Calculated properties

According to r²SCAN, BaCoRuAs2 (space group I-4m2, #119) has a magnetic moment of 0.0 μB/atom.
According to r²SCAN, Th2N2Te (space group P-3m1, #164) has a ρ of 9.35 g/cm3 and a cohesive energy (E_coh) of 6.74 eV/atom. Experiment gives Th2N2Te ((Na0.25Bi0.75)2O2Cl type, I4/mmm) a density of 9.44 g/cm³ (X-ray density).
At the PBEsol level, TiSi (space group Cmcm, #63) shows a phonon contribution to the resistivity at T = 300 K along the best-conducting axis of 13.99 μΩ·cm, a resistivity anisotropy ρ_max/ρ_min of 1.20, a phonon-limited electrical resistivity at 77 K from the Ziman formula of 1.17 μΩ·cm, a phonon-limited temperature coefficient of resistivity α (300 K) of 0.42 % per K, an electron momentum relaxation time at 300 K (Drude model) of 34.0 fs and a Drude plasma frequency ωp from PBEsol of 3.07 eV.
According to a calculation of effective masses (r²SCAN on LDA's structure, without spin-orbit coupling), CaGeN2 (space group P2_12_12_1, #19) has a hole effective mass in the lightest direction of 0.72 m0, a largest principal effective mass of holes of 3.25 m0, a hole density-of-states effective mass of 1.77 m0, a splitting between the top two valence bands at the VBM of 0.28 eV and a minimum energy spacing between the highest and second-highest valence bands near the band edge of 0.22 eV.